Calculated properties

- MgSO4 [I41/amd]: r2SCAN shear modulus (VRH average) 53.44 GPa, E_VRH 136.9 GPa, single-crystal elastic constant C11 162.0 GPa, single-crystal elastic constant C12 31.46 GPa, single-crystal elastic constant C13 86.74 GPa
- CaLuNi2As2 [P-3m1]: PET-OMat-S (machine-learned potential) shear modulus (VRH average) 42.00 GPa, E_VRH 108.6 GPa, single-crystal elastic constant C11 175.0 GPa, single-crystal elastic constant C12 91.96 GPa, single-crystal elastic constant C13 45.45 GPa, single-crystal elastic constant C33 111.1 GPa